First-principles data

Formula; Symmetry; Case; Functional; Remark; ²⁷Al Fermi contact coupling A_iso [MHz]; b(²⁷Al) = (A∥ − A_iso)/2 [MHz]
wurtzite AlN; P63mc; Mg on Al's site next to Ti on Al's site, charge -1, spin 1/2, about Cs symmetry, nucleus: Al with 4 N at 1.85 to 1.90 Å, 3.18 Å from the atom with the most spin, mean of 2 alike; HSE06; the isotropic part lacks core polarization; 11.4; 0.96
α-aluminium oxide; R-3c; zinc–nitrogen defect pair (Zn(Al)–N(O)), charge 0, spin 1, about C1 symmetry, nucleus: Al with 5 O at 1.84 to 1.97 Å and 1 N at 1.90 Å, 1.9 Å from the atom with the most spin; DD-PBE0 on HSE06 geometries; the isotropic part lacks core polarization; -21.8; 1.18